HSE06 predicts that HfCoAs(1 0 0) surface (space group No. 62) (9.6 Å film) has a calculated band-gap energy of 0.00 eV.
r2SCAN+SOC predicts that the (010) surface of WPt2Ge3 (space group Pmc21) (9.3 Å film) has a calculated band-gap energy of 0.00 eV.
HSE06 predicts that the (010) surface of SrAu2SiSe4 (space group I222) (11.6 Å film) has a calculated band-gap energy of 2.21 eV.
As measured, PbO (Pbcm) has a band gap of 2.8 eV (massicot (β), approximate value). vdW-DF-C09 predicts that β-lead(II) oxide (space group No. 57) has a calculated band-gap energy of 2.09 eV.
HSE06 gives the (10-10) surface of Ta2Co3Si (space group P63/mmc) (4.2 Å film) a calculated band-gap energy of 0.00 eV.
PBEsol gives KReCl5F (space group I4mm) a calculated band-gap energy of 0.00 eV.
HSE06 predicts that CsPo(112̄0) surface (space group No. 194) (12.4 Å film) has a calculated band-gap energy of 0.00 eV.
HSE06 gives TaNbO₅ (space group No. 26) a calculated band-gap energy of 4.13 eV.
In the lab, MoRh2 (ε, hexagonal, P63/mmc) shows a band gap of 0 eV (a metal, no gap). HISS gives MoRh₂ (space group No. 62) a calculated band-gap energy of 0.00 eV.
HSEsol gives BaIrAs₂ (space group No. 63) a calculated band-gap energy of 0.00 eV.
HISS gives Mg₄Sc₅Al(1 1 0) surface (space group No. 123) (5.0 Å film) a calculated band-gap energy of 0.00 eV.
LDA predicts that AuSn2Sb (space group R-3m) has a calculated band-gap energy of 0.00 eV.
PBEsol predicts that a slab cut parallel to the (0001) plane of Fe₇Ni₂ (about 7 Å thick ({111} on the underlying cubic axes), with Ru for the outermost Fe) has a calculated band-gap energy of 0.00 eV.
HSE06 predicts that ordered Cd₀.₈Zn₀.₂Se(112̄0) surface (space group No. 160) (6.3 Å film) has a calculated band-gap energy of 2.40 eV.
r2SCAN gives Ge₅S₂Se₂Te(112̄0) surface (space group No. 160) (5.9 Å film) a calculated band-gap energy of 1.08 eV.
HSE06 gives AuAg(101̄0) surface (space group No. 164) (9.9 Å film) a calculated band-gap energy of 0.00 eV.
HSE06 predicts that the (001) surface of Ti2TaCo3 (space group Imma) (17.6 Å film) has a calculated band-gap energy of 0.00 eV.
HSE06 gives a sheet of SrPb2O2Cl2 (space group C2/m) (2 layers) a calculated band-gap energy of 3.71 eV.
TASK predicts that Si₇C(1 0 0) surface (space group No. 121) (7.8 Å film) (remark: doubtful: so small a gap may close between the k-points) has a calculated band-gap energy of 0.06 eV.
HSE06 gives TiHf₂NbO₈(1 0 0) surface (space group No. 65) (10.1 Å film) (remark: doubtful) a calculated band-gap energy of 0.76 eV.
PBEsol+DMFT gives Y₂Cu₂O₅ (space group No. 12) (remark: doubtful: the run may have ended in a false, metastable or unconverged electronic or spin state) a calculated band-gap energy of 0.00 eV.
HSE06 gives the (001) surface of Zr2MoGe6 (space group C222) (6.9 Å film) a calculated band-gap energy of 0.00 eV.
PBEsol gives Zr₂MoB₆ (space group No. 191) a calculated band-gap energy of 0.00 eV.
HSE06 predicts that Co₂In₂SnBi (space group No. 8) has a calculated band-gap energy of 0.00 eV.
HSE06 predicts that Rh₄Ni₅(1 0 0) surface (space group No. 139) (7.7 Å film) has a calculated band-gap energy of 0.00 eV.
PBEsol gives SrLaGe₄(1 0 0) surface (space group No. 119) (9.0 Å film) a calculated band-gap energy of 0.00 eV.
As measured, bulk CoGeTe (orthorhombic, Pbca) has a band gap of 0.6 eV (approximate). WC gives CoGeTe(0 0 1) surface (space group No. 61) (5.5 Å film) (remark: doubtful: the gap is so narrow that the bands may be crossed or inverted) a calculated band-gap energy of 0.02 eV.
HSE06 predicts that Mg₆RhAg₂(101̄0) surface (space group No. 164) (8.0 Å film) has a calculated band-gap energy of 0.00 eV.
TM gives the (11-20) surface of Mg2ScPd2 (space group P-3m1) (9.0 Å film) a calculated band-gap energy of 0.00 eV.
HSE06 gives PbAl₂TiO₆ (space group No. 15) a calculated band-gap energy of 4.90 eV.
MS-B86bl gives La₃NiIr₂Zn₃ (space group No. 189) a calculated band-gap energy of 0.00 eV.
optB88-vdW predicts that FeCu₈(1 1 0) surface (space group No. 139) (10.7 Å film) (remark: not the ground state) has a calculated band-gap energy of 0.00 eV.